Simulation summary

titanium nitride fluoride (TiNF) [Pmmn, #59], (001) face
functional: band alignment (HSE06, as a correction to r2SCAN+rVV10)
minimum band offset relative to InP (HSE06): -1.14 eV
hybrid-functional (HSE06) hole barrier ΔEv from InP for the most stable surface: 1.45 eV
ΔEc relative to InP (HSE06, most stable surface): -1.14 eV

Bi2AsS2 [C2/m, #12], (20-1) face
functional: band alignment (HSE06, as a correction to r2SCAN+rVV10)
minimum band offset relative to InP (HSE06): -1.32 eV
hybrid-functional (HSE06) hole barrier ΔEv from InP for the most stable surface: -1.32 eV
ΔEc relative to InP (HSE06, most stable surface): 0.51 eV

Cd4Al6O12Te [I-43m, #217], (100) face
functional: band alignment (HSE06, as a correction to r2SCAN+rVV10)
remark: a learned potential puts a cut that couldn't be used 0.65 J/m² lower
minimum band offset relative to InP (HSE06): -0.21 eV
hybrid-functional (HSE06) hole barrier ΔEv from InP for the most stable surface: 2.71 eV
ΔEc relative to InP (HSE06, most stable surface): -0.21 eV